First-principles data

[r2SCAN+rVV10] F-exchanged Ge(100)-(2×1):H (one H per dimer atom) with 0.8 H per nm² converted to F, cell area 1.28 nm² (remark: from a provisional projection): avg. ICOHP (Ge–Ge back bonds, intact), before modification, surface Ge binding 1 added F = -5.07 eV, average back-bond ICOHP to Ge after surface modification (unbroken bonds, surface Ge with 1 added F) = -5.13 eV